Simulation summary

Crystal	Symmetry	System	Theory	Computed smallest valence-to-conduction band gap at the same k-point [eV]
Ni2In-type CaH2	P63/mmc	started as P63/mmc	WC	2.184
monoclinic YScO$_4$	Cm	at 3 GPa	vdW-DF-C09	3.483
cubic Na$_2$SnH$_6$	Fm$\bar{3}$m	-	hybrid DFT (HSE06)	1.886
tetragonal Ba$_2$Ag$_2$SeTeH$_2$	P4mm	on the lattice of Ba2Ag2SeTeF2	DFT (LDA)	1.167
monoclinic ordered Ba$_{0.5}$Sr$_{0.25}$Ca$_{0.25}$Se	P2/m	on the lattice of Ba2SrCaTe4	DFT (r2SCAN)	2.648
ZnGa2SiO6	P-3m1	-	r²SCAN+D3(BJ)	1.342
trigonal BaAl$_2$ZrO$_6$	P$\bar{3}$m1	on the lattice of PbAl2ZrO6	DFT-PBEsol	2.309
triclinic NaSe	P$\bar{1}$	-	DFT (LDA)	1.054